1. the aqueous reaction CH3COOH + Si(NH2)3(N(SiH3)2) → Si(NH2)3(OC(O)(CH3)) + SiH3(NHSiH3), undissociated molecules at 1 mol/L in pure water, no explicit solvent: ωB97M-V/SMD//B3LYP-D4 (remark: checked against only a few measurements) ΔrG(25 °C) -26.9 kJ/mol, electronic energy difference ΔEel (products minus reactants) -13.0 kJ/mol
2. the aqueous reaction HF + GeF2(SiH3)2 → GeF3(SiH3) + SiH4, undissociated molecules at 1 mol/L in pure water, no explicit solvent: PBE0-D3(BJ)/SMD//B3LYP-D4 (remark: checked against only a few measurements; the continuum hydrates HF too weakly) ΔrG(25 °C) -41.5 kJ/mol
3. aqueous reaction H2O2 + H16OSi10 (SMILES O[SiH]1[SiH]2[SiH2][SiH]3[SiH2][SiH]([SiH2]2)[SiH2][SiH]1[SiH2]3) → H2O + H16O2Si10 (SMILES O[SiH]1O[SiH]2[SiH2][SiH]3[SiH2][SiH]([SiH2]2)[SiH2][SiH]1[SiH2]3), 1 mol dm⁻³ in pure water, undissociated forms, no explicit solvent: PBE0-D3(BJ)/SMD//B3LYP-D4 (remark: checked against only a few measurements) ΔrG(25 °C) -472.2 kJ/mol
4. reaction between HBr and Al(OH)2(OAl(OH)2(H2O))(H2O) in water yielding AlBr(OH)2(H2O) and Al(OH)3(H2O), 1 mol dm⁻³ in pure water, undissociated forms, no explicit solvent: PBE0-D3(BJ)/SMD//B3LYP-D4 (remark: checked against only a few measurements) ΔrG(25 °C) 1.1 kJ/mol
5. the aqueous reaction H2O + [BF2(OH)2]⁻ → HF + [BF(OH)3]⁻, undissociated molecules at 1 mol/L in pure water, no explicit solvent: ωB97M-V/C-PCM//B3LYP-D4 (remark: ωB97M-V favors borates' fluorination far too much, to judge by measurements) ΔrG(25 °C) 57.0 kJ/mol
6. reaction of Br2 with SiH2(SiH3)2 in water to give HBr and SiHBr(SiH3)2, 1 mol dm⁻³ in pure water, undissociated forms, no explicit solvent: LC-ωPBE-D3(BJ)/SMD//B3LYP-D4 (remark: checked against only a few measurements) ΔrG(25 °C) -198.3 kJ/mol
7. aqueous reaction Si(OH)3(CH=CH2) + H2O → CH2(=CH2) + Si(OH)4, 1 mol dm⁻³ in pure water, undissociated forms, no explicit solvent: PBE0-D3(BJ)/SMD//B3LYP-D4 (remark: checked against only a few measurements) ΔrG(25 °C) -96.8 kJ/mol
8. the aqueous reaction HF + B(OH)2(OB(OH)2) → BF(OH)2 + B(OH)3, undissociated molecules at 1 mol/L in pure water, no explicit solvent: LC-ωPBE-D3(BJ)/SMD//B3LYP-D4 (remark: ωB97M-V favors borates' fluorination far too much, to judge by measurements; the continuum hydrates HF too weakly) ΔrG(25 °C) -33.2 kJ/mol
9. aq. reaction forming TiF2(OH)2 plus Ti(OH)4 from HF plus Ti(OH)3(OTiF(OH)2), 1 mol dm⁻³ in pure water, undissociated forms, no explicit solvent: PBE0-D3(BJ)/SMD//B3LYP-D4 (remark: checked against only a few measurements; the continuum hydrates HF too weakly) ΔrG(25 °C) -30.1 kJ/mol
10. aq. reaction forming GaCl(OH)2(H2O) plus Sn(OH)4 from HCl plus Sn(OH)3(OGa(OH)2(H2O)), 1 mol dm⁻³ in pure water, undissociated forms, no explicit solvent: LC-ωPBE-D3(BJ)/SMD//B3LYP-D4 (remark: checked against only a few measurements) ΔrG(25 °C) -64.0 kJ/mol
11. aq. reaction forming Hf(OH)3(OOH) plus Al(OH)3(H2O) from H2O2 plus Hf(OH)3(OAl(OH)2(H2O)), 1 mol dm⁻³ in pure water, undissociated forms, no explicit solvent: r2SCAN-D4/SMD//B3LYP-D4 (remark: checked against only a few measurements) ΔrG(25 °C) 9.5 kJ/mol
12. reaction of Si(OH)3(CH3) with HF in water to give SiF(OH)2(CH3) and H2O, 1 mol dm⁻³ in pure water, undissociated forms, no explicit solvent: PBE0-D3(BJ)/SMD//B3LYP-D4 (remark: checked against only a few measurements; the continuum hydrates HF too weakly) ΔrG(25 °C) -37.8 kJ/mol
13. reaction of HF with Si(OH)3(OSiF3) in water to give SiF3(OH) and SiF(OH)3, 1 mol dm⁻³ in pure water, undissociated forms, no explicit solvent: ωB97M-V/SMD//B3LYP-D4 (remark: checked against only a few measurements; the continuum hydrates HF too weakly) ΔrG(25 °C) -34.9 kJ/mol, electronic energy difference ΔEel (products minus reactants) -23.5 kJ/mol
14. the aqueous reaction H2O + Si(SiH3)3(SiH2OH) → SiH2(OH)2 + SiH(SiH3)3, undissociated molecules at 1 mol/L in pure water, no explicit solvent: PBE0-D3(BJ)/SMD//B3LYP-D4 (remark: checked against only a few measurements) ΔrG(25 °C) -83.3 kJ/mol
15. reaction of H2O2 with Ge(OH)(GeH3)(SiH3)2 in water to give H2O and Ge(OH)(GeH3)(SiH3)(OSiH3), 1 mol dm⁻³ in pure water, undissociated forms, no explicit solvent: ωB97M-V/C-PCM//B3LYP-D4 (remark: checked against only a few measurements) ΔrG(25 °C) -441.6 kJ/mol
16. aq. reaction forming Zr(OH)3(OOH) plus Zr(OH)4 from H2O2 plus Zr(OH)3(OZr(OH)3), 1 mol dm⁻³ in pure water, undissociated forms, no explicit solvent: DLPNO-CCSD(T)/CBS//B3LYP-D4 plus ωB97M-V/SMD solvation (remark: checked against only a few measurements) ΔrG(25 °C) 5.0 kJ/mol